Cs2Pr2ThTe6 (C2/m) / r2SCAN+rVV10 / volume 44.7 Å³ per atom
monoclinic Ba8RhIr2 (C2/m) / r2SCAN+rVV10 / volume 45.2 Å³ per atom